Formula; Symmetry; Case; Functional; Remark; Highest optical phonon frequency at Γ [cm-1]
cubic ScZrRhCu; F-43m, cubic; (001) biaxial strain, ε_∥ = +2.25%, ε_⊥ = 0; PET-OMAD-S (machine-learned potential); without LO-TO splitting; 226
monoclinic Mg6Ga3Si2Ge; C2, monoclinic; -; PET-OMAD-S (machine-learned potential); without LO-TO splitting; 318
Zn3Cu; Pmmm; -; DFT-HSE06; "doubtful: it relaxed to a cell whose proportions differ from the given one's by over 8%; without LO-TO splitting"; 191
GaSn3C3N; Pm; -; DFT-PBEsol; without LO-TO splitting; 688